Calculated properties

Within a mean-field microkinetic model on rev-vdW-DF2 (worse than guessing on published processes), thermal Mo ALD on Mo(110) with [MoO2(acac)2] as precursor and Al(CH3)3 as co-reactant (doses: 10 Pa for 2 s then 100 Pa for 10 s, with 5 s purges, acac: acetylacetonate) (remark: this model missed its lab check; the model has no sink for the precursor's carbon, so any that stays limits growth; saturation is unsure, as dense layers rebuild the surface; no growth of Mo, with solid C favoured; that may be false, as this functional puts deposition too far uphill) is found to have a net growth per cycle of molybdenum at a deposition temperature of 300 °C of 0.00 atoms/nm² and a net growth per cycle of molybdenum at a deposition temperature of 400 °C of 0.00 atoms/nm².
Within a mean-field microkinetic model on RPBE//rev-vdW-DF2 (worse than guessing on published processes), thermal atomic layer deposition of MoSi2 from Mo(CO)6 followed by Si3H8 on the Si-terminated (112) surface of tetragonal MoSi2 (doses: 10 Pa for 2 s then 100 Pa for 10 s, with 5 s purges) (remark: this model missed its lab check; the model has no sink for the precursor's carbon, so any that stays limits growth; saturation is unsure, as dense layers rebuild the surface; no growth of MoSi2; that may be false, as this functional puts deposition too far uphill) is found to have a net growth per cycle of molybdenum at a deposition temperature of 400 °C of 0.00 atoms/nm² and a net growth per cycle of silicon at a deposition temperature of 400 °C of 0.00 atoms/nm².
Within a mean-field microkinetic model on rev-vdW-DF2 (worse than guessing on published processes), thermal ALD of Mo3Si on Si-terminated Mo3Si(110) from MoF5, then SiH4 (doses: 10 Pa for 2 s then 100 Pa for 10 s, with 5 s purges) (remark: this model missed its lab check; growth from the precursor alone may be false; some by-products' volatility is assumed; saturation is unsure, as dense layers rebuild the surface; by-products leave only because the model's crowding weakens their binding; self-limited growth, off the film's composition; the amount may depend on the film's assumed reach) is found to have a net growth per cycle of molybdenum at a deposition temperature of 200 °C of 8.8 atoms/nm², a net growth per cycle of silicon at a deposition temperature of 200 °C of 18 atoms/nm², a net growth per cycle of molybdenum at a deposition temperature of 300 °C of 16 atoms/nm², a net growth per cycle of silicon at a deposition temperature of 300 °C of 32 atoms/nm², a net growth per cycle of molybdenum at a deposition temperature of 400 °C of 20 atoms/nm² and a net growth per cycle of silicon at a deposition temperature of 400 °C of 41 atoms/nm².